First-principles data

Formula, Space group, Case, Functional, Remark, Result, experimental value
NaFeO₃, "Cmcm, #63", -, HSE06, -, calculated least direct gap 0.47 eV, -
Bi₂WO₇, "Cm, #8", -, r2SCAN+rVV10, -, calculated least direct gap 0.59 eV, -
Ag₂₂Cd₁₄Zn₈S₉, "Amm2, #38", -, HSE06, -, calculated band gap 0.0 eV, -
Ti₃MnN, "Pm3̄m, #221", "double counting: fixed, bands: r2scan, kelvin: 600", "r2SCAN+DMFT at 600 K with a fixed double counting, paramagnetic", -, paramagnet's gap by DMFT 0.0 eV; paramagnet's largest lasting local moment along one axis by DMFT 2.23 μB; largest instantaneous local moment along one axis by DMFT 2.89 μB, -
bismuth oxide, "P31c, #159", -, PBEsol, -, density 10.06 g/cm³; energy above competing phases 34 meV/atom, "Bi2O3 (α (bismite), P21/c): density 9.371 g/cm³ (298 K, X-ray density)"
Ti₃Mo, "R3̄m, #166", -, r2SCAN, -, largest atomic moment 1.10 μB; magnetisation 0.49 T; size of the spin polarisation at Fermi level 25 %; lead of parallel spins over the best other order 30.1 meV per magnetic atom, -
α-aluminum arsenate, -, -, HSE06, -, calculated band gap 6.3 eV, -
Bi₂FeTe₅, "C2/m, #12", -, r2SCAN+rVV10, -, magnetic moment 0.0 μB/atom, -
Ni₄CoGeO₈, "F4̄3m, #216", -, HSE06, -, formation energy -1.5 eV/atom, -
Be4BP, I41/amd, -, HSE06, -, calculated least direct gap 0.13 eV, -
AlTi₄Mo₁₆Se₁₂S₂₀, "P4̄3m, #215", -, r2SCAN, the magnetic order is undecided, largest atomic moment 0.69 μB; magnetisation 0.03 T, -
MgVMo₃N₆, "P6₃22, #182", "double counting: fixed, bands: r2scan, kelvin: 600", r2SCAN+DMFT at 600 K with a fixed double counting, -, "magnetic ions' share of the states at the poorer edge of the gap by DMFT, taken as 0 if there is no gap or a wide band sets it 0.00 %", -
Mg₃SiO₄F₂, "Pnma, #62", -, r2SCAN, -, bulk modulus 122 GPa, -
Ag₃PdGaO₄, "P2/m, #10", -, r2SCAN, -, density 7.69 g/cm³; energy above competing phases 22 meV/atom; cohesive energy 3.79 eV/atom; states at Fermi level 0.04 per eV per atom, -
Mg₃Fe₂Ga₄Te₁₂, "I4̄2m, #121", -, HSE06, -, calculated band gap 1.2 eV, -
Mg₄SnB₂, "C2/m, #12", -, r2SCAN, -, formation energy -0.1 eV/atom, -
Sc₂GeS₅, "P6₃/mmc, #194", -, r2SCAN+rVV10, -, formation energy -1.4 eV/atom, -
Ga₂RuOS₂, "Pc, #7", -, r2SCAN+rVV10, -, volume 17 Å³/atom, -
Mn2BiSb, P4mm, -, r2SCAN, -, magnetisation μ0M in r2SCAN 0.00 T, -
CoScVS4, Cm, -, r2SCAN+rVV10, -, largest atomic moment 2.21 μB; lead of parallel spins over the best other order -114 meV per magnetic atom, -
LaSmSiO5, P21/c, -, r2SCAN+rVV10, -, density 5.99 g/cm³; energy above competing phases -3 meV/atom, density 6.1 g/cm³ (solid solution)
Cs₅Ge₂TeS₆, "P1̄, #2", -, r2SCAN, -, volume 37 Å³/atom, -
CaLaFeO₄, "P4/nmm, #129", -, HSE06, -, largest atomic moment 3.84 μB; magnetisation 0.00 T; lead of parallel spins over the best other order -214 meV per magnetic atom, -
ferberite (FeWO4), P2/c, "gap: HSE06, wavelength: 589, thickness: 500", r2SCAN+U with independent particles and HSE06's gap, -, spread of the onset of absorption between polarisations 0.12 eV; absorption coefficient at 589 nm 0.00 per μm; limiting solar efficiency of a film 500 nm thick 13.0 %; electronic permittivity by independent particles 5.35, -